Calculated properties

We ran r2SCAN meta-GGA on the tungsten silicide W5Si3 in I4/mcm (W5Si3-type, uniaxial tension along [001], other stress components relaxed) and found that its true tensile stress (at 1% tensile strain) is 3.54 GPa, its true tensile stress (at 2.5% tensile strain) is 7.94 GPa and its true tensile stress (at 5% tensile strain) is 13.7 GPa.
When the hafnium carbide HfC in Fm-3m (tensile axis ∥ [110], all other σij = 0) is calculated with r2SCAN meta-GGA, the true tensile stress (at 15% tensile strain) is 48.2 GPa.
We ran r2SCAN meta-GGA on PtAl2 intermetallic in Fm-3m (C1 (fluorite) structure, hydrostatic pressure held at 4 GPa, pulled along [100] with the remaining stresses relaxed to that hydrostatic state, stress and strain zeroed after pressurization) and found that its true tensile stress (at 1% tensile strain) is 1.01 GPa, its true tensile stress (at 2.5% tensile strain) is 2.40 GPa, its true tensile stress (at 5% tensile strain) is 4.57 GPa and its true tensile stress (at 7.5% tensile strain) is 6.57 GPa.
We ran DFT (PBEsol) on an ordered alloy with selenium at a site fraction x = 1/8 on the arsenic sublattice of gallium arsenide GaAs in F-43m (F-43m Ga8As7Se cell, zero net charge, [111] tensile loading, transverse and shear stresses relaxed) and found that its true tensile stress (at 1% tensile strain) is 0.79 GPa, its true tensile stress (at 2.5% tensile strain) is 2.12 GPa, its true tensile stress (at 5% tensile strain) is 4.32 GPa, its true tensile stress (at 7.5% tensile strain) is 6.47 GPa, its true tensile stress (at 10% tensile strain) is 8.35 GPa and its true tensile stress (at 12.5% tensile strain) is 9.75 GPa.
When HfS2 in P-3m1 (1T polytype, in tension along [2-1-10], other stresses relaxed) is calculated with r²SCAN+rVV10, the true tensile stress (at 1% tensile strain) is 1.42 GPa, the true tensile stress (at 2.5% tensile strain) is 3.42 GPa, the true tensile stress (at 5% tensile strain) is 6.41 GPa, the true tensile stress (at 7.5% tensile strain) is 9.04 GPa, the true tensile stress (at 10% tensile strain) is 11.4 GPa and the true tensile stress (at 12.5% tensile strain) is 13.4 GPa.
We ran DFT (PBEsol) on Mo3Al intermetallic in Pm-3n (Cr3Si-type, uniaxial tension along [111], other stress components relaxed) and found that its true tensile stress (at 15% tensile strain) is 30.2 GPa, its true tensile stress (at 17.5% tensile strain) is 32.4 GPa, its true tensile stress (at 20% tensile strain) is 33.7 GPa, its true tensile stress (at 21.3% tensile strain) is 33.8 GPa, its true tensile stress (at 22.5% tensile strain) is 33.7 GPa and its true tensile stress (at 25% tensile strain) is 32.5 GPa.
When the aluminum phosphide AlP in F-43m (tensile axis ∥ [100], all other σij = 0) is calculated with DFT (PBEsol), the true tensile stress (at 30% tensile strain) is 29.4 GPa.
We ran DFT (PBEsol) on the titanium aluminum carbide Ti2AlC in P63/mmc (MAX structure, stretched along [2-1-10] with every other stress component held at zero) and found that its true tensile stress (at 15% tensile strain) is 29.4 GPa, its true tensile stress (at 17.5% tensile strain) is 31.5 GPa, its true tensile stress (at 19.1% tensile strain) is 31.8 GPa, its true tensile stress (at 20% tensile strain) is 31.9 GPa, its true tensile stress (at 21.2% tensile strain) is 31.1 GPa and its true tensile stress (at 22.5% tensile strain) is 25.6 GPa.
When the iridium silicide IrSi in Pnma (isostructural with MnP, axes chosen so that b < a < c, pulled parallel to [010], only the axial stress nonzero) is calculated with r2SCAN meta-GGA, the true tensile stress (at 15% tensile strain) is 12.0 GPa.
We ran RPBE on Rh in Fm-3m (under uniaxial strain perpendicular to (110), in-plane lattice parameters fixed) and found that its true tensile stress (at 1.2% tensile strain) is 5.08 GPa, its true tensile stress (at 3% tensile strain) is 11.5 GPa, its true tensile stress (at 6% tensile strain) is 19.5 GPa and its true tensile stress (at 9% tensile strain) is 24.6 GPa.
When CuBe intermetallic in Pm-3m (tensile axis ∥ [111], all other σij = 0) is calculated with RPBE, the true tensile stress (at 1% tensile strain) is 2.63 GPa, the true tensile stress (at 2.5% tensile strain) is 6.17 GPa, the true tensile stress (at 5% tensile strain) is 11.0 GPa, the true tensile stress (at 7.5% tensile strain) is 14.7 GPa and the true tensile stress (at 10% tensile strain) is 17.6 GPa.
When NiAl3 intermetallic in Pnma (cementite-type, c < a < b, relaxed uniaxial tension along [100]) is calculated with r2SCAN meta-GGA, the true tensile stress (at 1% tensile strain) is 1.72 GPa, the true tensile stress (at 2.5% tensile strain) is 4.32 GPa, the true tensile stress (at 5% tensile strain) is 8.25 GPa, the true tensile stress (at 7.5% tensile strain) is 11.4 GPa, the true tensile stress (at 10% tensile strain) is 13.0 GPa and the true tensile stress (at 12.5% tensile strain) is 13.3 GPa.
We ran r2SCAN meta-GGA on NbAl3 in I4/mmm (D022 structure, under a constant hydrostatic pressure of 8 GPa, in tension along [100], other stresses relaxed, stress and strain counted from the hydrostatic state) and found that its true tensile stress (at 1% tensile strain) is 2.50 GPa, its true tensile stress (at 2.5% tensile strain) is 6.21 GPa, its true tensile stress (at 5% tensile strain) is 12.1 GPa, its true tensile stress (at 7.5% tensile strain) is 17.6 GPa, its true tensile stress (at 10% tensile strain) is 22.4 GPa and its true tensile stress (at 12.5% tensile strain) is 26.3 GPa.
We ran r2SCAN meta-GGA on Ge in P63/mmc (hexagonal-diamond structure, in tension along [0001], other stresses relaxed) and found that its true tensile stress (at 1% tensile strain) is 1.70 GPa, its true tensile stress (at 2.5% tensile strain) is 4.00 GPa, its true tensile stress (at 5% tensile strain) is 7.37 GPa, its true tensile stress (at 7.5% tensile strain) is 10.2 GPa, its true tensile stress (at 10% tensile strain) is 12.3 GPa and its true tensile stress (at 12.5% tensile strain) is 13.8 GPa.
When the aluminum arsenide AlAs in F-43m (tensile axis ∥ [221], all other σij = 0) is calculated with DFT (PBEsol), the true tensile stress (at 1% tensile strain) is 1.15 GPa, the true tensile stress (at 2.5% tensile strain) is 2.80 GPa, the true tensile stress (at 5% tensile strain) is 5.38 GPa, the true tensile stress (at 7.5% tensile strain) is 7.70 GPa, the true tensile stress (at 10% tensile strain) is 9.71 GPa and the true tensile stress (at 12.5% tensile strain) is 11.4 GPa.
When an ordered alloy with palladium at a site fraction x = 1/16 on the ruthenium sublattice of Ru in P63/mmc (P-6m2 Ru15Pd cell, zero net charge, [0001] tensile loading, transverse and shear stresses relaxed) is calculated with RPBE, the true tensile stress (at 1% tensile strain) is 4.85 GPa, the true tensile stress (at 2.5% tensile strain) is 11.6 GPa, the true tensile stress (at 5% tensile strain) is 21.3 GPa, the true tensile stress (at 7.5% tensile strain) is 28.7 GPa, the true tensile stress (at 8.8% tensile strain) is 31.0 GPa and the true tensile stress (at 10% tensile strain) is 31.5 GPa.
When the molybdenum phosphide MoP in P-6m2 (WC-type, uniaxial tension along [0001], other stress components relaxed) is calculated with r2SCAN meta-GGA (remark: past the first instability in r2SCAN), the true tensile stress (at 17.5% tensile strain) is 38.9 GPa, the true tensile stress (at 20% tensile strain) is 41.1 GPa, the true tensile stress (at 22.5% tensile strain) is 42.6 GPa, the true tensile stress (at 25% tensile strain) is 44.4 GPa, the true tensile stress (at 27.5% tensile strain) is 46.3 GPa and the true tensile stress (at 30% tensile strain) is 48.2 GPa.
We ran DFT (PBEsol) on an ordered alloy with calcium at a site fraction x = 1/16 on the molybdenum sublattice of Mo in Im-3m (Mo15Ca (Pm-3m), neutral cell, [100] uniaxial tension with lateral and shear stresses relaxed) and found that its true tensile stress (at 1% tensile strain) is 3.38 GPa, its true tensile stress (at 2.5% tensile strain) is 8.09 GPa, its true tensile stress (at 5% tensile strain) is 14.8 GPa, its true tensile stress (at 7.5% tensile strain) is 20.1 GPa, its true tensile stress (at 10% tensile strain) is 23.8 GPa and its true tensile stress (at 12.5% tensile strain) is 25.0 GPa.
When the copper iodide CuI in F-43m (tensile axis ∥ [100], all other σij = 0) is calculated with r2SCAN meta-GGA (remark: past the first instability in r2SCAN), the true tensile stress (at 45% tensile strain) is 13.4 GPa, the true tensile stress (at 47.5% tensile strain) is 13.8 GPa, the true tensile stress (at 50% tensile strain) is 14.1 GPa, the true tensile stress (at 52.5% tensile strain) is 14.4 GPa, the true tensile stress (at 55% tensile strain) is 14.6 GPa and the true tensile stress (at 57.5% tensile strain) is 14.7 GPa.
When the ruthenium silicide RuSi in Pm-3m (stretched along [111] with all other stress components relaxed to a constant 8 GPa hydrostatic pressure, stress and strain in excess of their hydrostatic values) is calculated with r2SCAN meta-GGA (remark: past the first instability in r2SCAN), the true tensile stress (at 10% tensile strain) is 19.9 GPa, the true tensile stress (at 12.5% tensile strain) is 22.3 GPa, the true tensile stress (at 15% tensile strain) is 23.9 GPa, the true tensile stress (at 17.5% tensile strain) is 24.8 GPa, the true tensile stress (at 20% tensile strain) is 25.3 GPa and the true tensile stress (at 22.5% tensile strain) is 25.5 GPa.
We ran r2SCAN meta-GGA on an ordered alloy with Mg on 1 of 16 Cu sites in Cu in Fm-3m (neutral Cu15Mg cell of symmetry Im-3m, in tension along [110], other stresses relaxed) and found that its true tensile stress (at 1% tensile strain) is 1.30 GPa, its true tensile stress (at 2.5% tensile strain) is 2.80 GPa, its true tensile stress (at 5% tensile strain) is 4.31 GPa, its true tensile stress (at 6.2% tensile strain) is 4.55 GPa, its true tensile stress (at 7% tensile strain) is 4.55 GPa and its true tensile stress (at 7.5% tensile strain) is 4.56 GPa.